We ran PBEsol on In₂Ga₃AlP₆ (space group P3m1) and found that its harmonic average of the effective mass of holes over crystal directions is 0.274 m0, its Hill shear modulus is 41.94 GPa, its modulus of elasticity (Hill average) is 106.5 GPa, its elastic stiffness constant C11 is 136.2 GPa and its elastic stiffness constant C12 is 51.35 GPa.
When Mo₃B₄ (space group Immm) is calculated with r²SCAN, the lattice parameter a is 3.073 Å, the b lattice parameter is 3.149 Å, the lattice constant c is 13.89 Å, the theoretical density is 8.178 g/cm³ and the mean distance to the closest neighbouring atom is 2.025 Å.